Within r2SCAN, the Co_{Li} defect in K2LiSb (Cmcm) (1 of 8 replaced) is found to have a total spin moment per cell of 2 μ_B and a largest local magnetic moment (spin contribution) of 1.962 μ_B.
Within MGGAC, the Pb_{Al} defect (site 1 of 2) in In4Al2P3As3 (P3m1) (1 of 8 replaced) (remark: doubtful: the moment doesn't fit the electron count, so bands are partly filled on this k-mesh) is found to have a total spin moment per cell of 0.711 μ_B and a largest local magnetic moment (spin contribution) of 0.082 μ_B.
Within PBEsol, MgIr4 (I4/m) is found to have a bulk modulus K of 275 GPa.
A 2D form of TaGaOCl4 (C2) (1 layer thick) was studied in rVV10, where its E_f equals -1.65 eV atom⁻¹.
Within AM05, the v_{Mn}^× defect in Ta3Mn (Pm-3n) (32-atom supercell, Mn-rich conditions) (remark: doubtful: it includes the strain energy of another functional's geometry) is found to have a formation energy E_f of 3.55 eV.
the Sr4PbSe5(100) surface (I4/m) (19.6 Å thin film) was studied in HISS+SOC, where its E_vac − E_VBM equals 4.74 eV.
Within optB88-vdW, the Fe_{Co} defect in TiCoSi (P-62m) (1 of 9 replaced) (remark: doubtful: it includes the strain energy of another functional's geometry) is found to have a substitution energy of 0.24 eV.
Within HSE06, Ba5InSi2 (I4/mcm) is found to have a density of electronic states g(E) within roughly 0.4 eV on either side of the Fermi level of 0.697 states/eV per atom.
Within r2SCAN, the MnFe2Co3(101) surface (P4/mmm) (10.7 Å thin film) is found to have a surface formation energy of 2.79 J/m2.
The v_{Cd}^× defect (site 1 of 3) in Cd3Zn4O7 (Cm) (28-atom simulation cell) was studied in WC, where its total spin moment per cell equals 1.947 μ_B and its largest local magnetic moment (spin contribution) equals 0.429 μ_B.
Within SevenNet-0 (machine-learned potential), the v_{O}^× defect (site 1 of 2) in Cd2OS (Cm) (32-atom cell, chemical potentials of the pure elements) is found to have a formation energy E_f of 2.81 eV.
YTaN2 (P6_3/mmc) was studied in vdW-DF3-opt1, where its density of electronic states g(E) within roughly 0.2 eV on either side of the Fermi level equals 0.030 states/eV per atom.